First-principles data

With SevenNet-l3i5 (machine-learned potential), we obtain for Mo6 Nb2 W1 [C2/m] a modulus of rigidity (Hill average) of 46.11 GPa, a VRH-averaged elastic modulus E of 130.3 GPa, a Poisson's ratio (Voigt–Reuss–Hill average) of 0.413, a longitudinal wave velocity of the polycrystalline aggregate of 5.408 km s⁻¹, an aggregate shear-wave velocity VS of 2.082 km s⁻¹ and a ΘD (elastic) of 276.7 K.
With r2SCAN, we obtain for Cs3 F1 O4 Se1 [I4/mcm] a modulus of rigidity (Hill average) of 13.45 GPa, a VRH-averaged elastic modulus E of 34.45 GPa, an elastic modulus C11 of 38.59 GPa, an elastic modulus C12 of 16.73 GPa and an elastic modulus C13 of 20.44 GPa.